With B3LYP-D4/C-PCM, we obtain for the intermediate that forms when the F⁻ ion cleaves the Sc–O bond of an aqueous ScCl2(H2O)-OSc(OH)2(H2O) cluster representing Sc2O3 (3 further explicit waters, etchant at 1 mol/L, a path on which the metal first binds the new group; at this point: with the bond whole and a new group other than water on the metal) a r(Sc–O_leaving) of 2.078 Å, an internuclear separation R(Sc–F) of the new bond of 1.942 Å and an angle between the newly formed bond and the leaving-group bond of 96 deg.